Computed values

W-for-Sc substitution at the CSL interface of Al₃Sc(111) and N-terminated TiN(111), substituting on the most compressed Sc site, one solute atom per 0.87 nm², matched at 1:4 surface cells, rotated by 0°, TiN strained by -3.4% and -3.4% by r2SCAN meta-GGA (remark: not checked against measurements; an idealized interface, with no sites tried inside the TiN) → segregation energy from a substitutional site in bulk Al3Sc (negative if bound) 0.38 eV
Co substituting for Sc at the coincidence interface of Al3Sc(111) with O-terminated α-quartz SiO2(0001), one solute atom per 0.87 nm², matched at 3:4 surface cells, rotated by 30°, SiO2 strained by 1.7% and 1.7% by r2SCAN meta-GGA (remark: not checked against measurements; an idealized interface, with no sites tried inside the SiO2; the partner has distorted; a lower structure may exist; the solute relaxes over 1 Å off that site) → segregation energy from a substitutional site in bulk Al3Sc (negative if bound) (most stable site) -1.43 eV
W_Al at the Al₃Sc(111)//Ru(0001) CSL interface, solute on the most open Al site, interfacial coverage 1 atom / 0.87 nm², surface cells matched 3:13, rotation 16.1°, Ru strained 2.7% and 2.7% by r2SCAN meta-GGA (remark: not checked against measurements; an idealized interface, with no sites tried inside the Ru) → segregation energy from a substitutional site in bulk Al3Sc (negative if bound) 0.11 eV
Ti substituting for Al at the coincidence interface of Al3Sc(111) with N-terminated WC-type TaN(0001), one solute atom per 0.87 nm², matched at 1:4 surface cells, rotated by 0°, TaN strained by -1.6% and -1.6% by RPBE (remark: not checked against measurements; an idealized interface, with no sites tried inside the TaN; a lower, rearranged form isn't counted) → segregation energy from a substitutional site in bulk Al3Sc (negative if bound) (most stable site) -1.23 eV
Cu substituting for Al at the coincidence interface of Al3Sc(111) with Si-terminated 3C-SiC(111), one solute atom per 1.16 nm², matched at 4:13 surface cells, rotated by 13.9°, SiC strained by 4.1% and 4.1% by DFT (PBEsol) (remark: not checked against measurements; an idealized interface, with no sites tried inside the SiC) → segregation energy from a substitutional site in bulk Al3Sc (negative if bound) (most stable site) 0.03 eV
Mo_Al substitutional defect in the Σ11(113)[1-10] STGB of AuCu3-type Al₃Sc, A = 1.11 nm² per solute by RPBE (remark: not checked against measurements) → segregation energy from a substitutional site in bulk Al3Sc (negative if bound) (most stable site) -0.03 eV